r2SCAN gives Ir3OsB (space group P3m1) a magnetization M of 0.00 Bohr magnetons per atom.

PBEsol gives SrMgZn4P4 (space group P2/m) a magnetization M of 0.00 Bohr magnetons per atom.

r²SCAN+D4 predicts that ZrNI (space group R-3m) has a magnetization M of 0.00 Bohr magnetons per atom.

r2SCAN predicts that Rh3Fe (space group I4/mmm) has a magnetization M of 0.00 Bohr magnetons per atom.

optB86b-vdW predicts that Ca3Hg2I6 (space group R-3m) has a magnetization M of 0.00 Bohr magnetons per atom.

r2SCAN gives Ca3RhN3 (space group P63/m) a magnetization M of 0.00 Bohr magnetons per atom.

r2SCAN predicts that Pt3Mg2O8 (space group R-3m) has a magnetization M of 0.00 Bohr magnetons per atom.

r²SCAN+rVV10 gives B2 LaMg (space group Pm-3m) a magnetization M of 0.00 Bohr magnetons per atom.

r²SCAN+rVV10 predicts that AuKCl3 (space group C2/m) has a magnetization M of 0.00 Bohr magnetons per atom.

r2SCAN predicts that CaLaGaO4 (space group Cmc21) has a magnetization M of 0.00 Bohr magnetons per atom.

r2SCAN predicts that Zr2N2Se (space group P-3m1) has a magnetization M of 0.00 Bohr magnetons per atom.

r²SCAN+rVV10 predicts that AgBaH (space group Cmcm) has a magnetization M of 0.00 Bohr magnetons per atom.

PBEsol gives AgPd3Sc (space group Cm) a magnetization M of 0.00 Bohr magnetons per atom.

HSE06+D3 gives Mg2AsBr (space group I-42d) a magnetization M of 0.00 Bohr magnetons per atom.

r2SCAN predicts that Ta2Hf (space group P-3m1) has a magnetization M of 0.00 Bohr magnetons per atom.

r2SCAN predicts that H2O (space group Cmc21) has a magnetization M of 0.00 Bohr magnetons per atom.